Crystal; Symmetry; System; Method; Remark; Result
BeH₂ (beryllium hydride); No. 122; -; GW (G0W0@PBE); -; calculated electronic band gap 7.10 eV
BaCa₂Zn₂; No. 65; -; PET-OMat-S (machine-learned potential); -; softest optical mode frequency at q = 0 (negative if unstable) 49.23 cm^-1
MgGeP2; P-4m2; -; DFT (r2SCAN); without LO-TO splitting; maximum zone-center phonon frequency (no LO-TO splitting) 391 cm^-1
Ge₃N₄ (germanium(IV) nitride); No. 220; -; AM05; doubtful: it includes the strain energy of another functional's geometry; energy relative to the P63/m phase 40.40 meV atom⁻¹
CrFe₄Pd; No. 216; -; hybrid DFT (HSE06); -; calculated electronic band gap 0.00 eV
ordered ZnGePSb₀.₅As₀.₅; No. 1; +1.6% biaxial strain in the (001) plane; MACE-MPA-0+D3(BJ) (machine-learned potential); -; mean atomic volume 22.5 A^3/atom
Al₃N₂As; No. 186; -; PET-OMAD-S (machine-learned potential); without LO-TO splitting; maximum zone-center phonon frequency (no LO-TO splitting) 693 cm^-1
ordered Mo₀.₃₇₅W₀.₆₂₅; No. 65; on the lattice of Ta3W5; BLYP; -; density of states within about 0.2 eV of the Fermi energy 0.496 states/eV per atom